DFT results

Crystal & Space group & System & Theory & Mean outward NN displacement Δr around the defect [Å] & Maximum displacement of a host atom from its unrelaxed position [Å] \\
\hline
rubidium hexatitanate & C2/m & neutral oxygen vacancy (V_O) (site 3 of 7), cell size N_atoms = 42 & DFT-r2SCAN & 0.186 & 0.198 \\